Crystal & Case & Theory & Remark & Segregation energy relative to a substitutional site in bulk Cu (negative = favorable segregation) [eV] \\
\hline
In at the Σ13 symmetric tilt grain boundary of fcc Cu with boundary plane (510) and tilt axis [001] & substituting on the most compressed Cu site, one solute atom per 0.98 nm² & r²SCAN & this method missed its lab check & 0.50 \\